vertical tin diselenide/molybdenum diselenide heterostructure of monolayers
functional: r2SCAN+rVV10
areal binding energy: 14.9 meV/Å^2
van der Waals gap: 3.52 angstrom
interface dipole barrier: 0.0105 eV

copper tantalum sulfide (110) [P$\bar{4}$3m] on gadolinium oxide (110) [Ia$\bar{3}$]
functional: r2SCAN+rVV10
work of separation W$_{sep}$: 1.18 J/m²
smallest cross-interface atomic separation: 1.84 angstrom
potential step due to the interface dipole: 2.85 eV